Q: What does HSE06 give for ordered Na0.5Li0.5MgH3 (space group No. 26)?
A: The theoretical E_g^dir is 5.01 eV.

Task: estimate the HSE06 result for Sr2PdO3 (space group No. 71).
Answer: theoretical E_g^dir 2.29 eV

Q: What does HSE06 give for LiHS (space group No. 5)?
A: The theoretical E_g^dir is 5.07 eV.

Task: estimate the r²SCAN result for Li4BeCrN4 (space group No. 82) (treated as non-magnetic).
Answer: theoretical E_g^dir 2.11 eV

Task: estimate the HSE06 result for Rb2SeCl6 (space group No. 225).
Answer: theoretical E_g^dir 3.46 eV

Task: estimate the r²SCAN result for LiAuO2 (space group No. 131).
Answer: theoretical E_g^dir 2.00 eV

Q: What does HSE06 give for K2PtSe2 (space group No. 71)?
A: The theoretical E_g^dir is 2.63 eV.

Task: estimate the r²SCANh result for CaBiO2I (space group Cmcm).
Answer: theoretical E_g^dir 4.26 eV, D_calc 6.27 g/cm^3 and E_compound − E_competing phases -92 meV per atom

Task: estimate the r²SCAN+U result for CsK2FeF6 (space group F-43m).
Answer: theoretical E_g^dir 4.95 eV

Q: What does r²SCAN give for LiAlF4 (space group I-4m2)?
A: The theoretical E_g^dir is 8.86 eV.

Task: estimate the r²SCAN+rVV10 result for Na2PtS2 (space group No. 36).
Answer: theoretical E_g^dir 1.91 eV

Task: estimate the r²SCAN+U result for MnFeO2(OH)2 (space group No. 4).
Answer: theoretical E_g^dir 1.50 eV

Task: estimate the HSE06 result for YInBr4 (space group No. 88).
Answer: theoretical E_g^dir 3.87 eV

Task: estimate the r²SCANh result for CuCrO4 (space group Cmcm).
Answer: theoretical E_g^dir 2.46 eV and D_calc 4.27 g/cm^3

Task: estimate the HSE06 result for ordered Rb0.5Na0.5NO3 (space group No. 5).
Answer: theoretical E_g^dir 4.87 eV

Task: estimate the r²SCAN+U+rVV10 result for KVWCl6 (space group No. 174).
Answer: theoretical E_g^dir 3.10 eV